PBE predicts that the (010) surface of ZrTiGe2 (Amm2) (3.9 Å film) has a γ_surf of 1.6 J m⁻².